Computed values

Calculations on silicon on the indium site near the interface of a-HfO2 on a-In3GaZn2O8 (0.4 Å into the amorphous In3GaZn2O8 from interface 2, at a site bonded to 6 O) with HSE06 (remark: one site in one model; shallow levels aren't counted; includes a wider rearrangement of the stack) yield a stable charge across the gap of amorphous In3GaZn2O8 of 1 e.
With HISS, we obtain for gallium on the aluminum site near the interface of a-Al2O3 on a-In3GaZn2O8 (0.3 Å into the amorphous In3GaZn2O8 from interface 1, at a site bonded to 5 O) (remark: one site in one model; shallow levels aren't counted) a stable charge across the gap of amorphous In3GaZn2O8 of 0.00 e.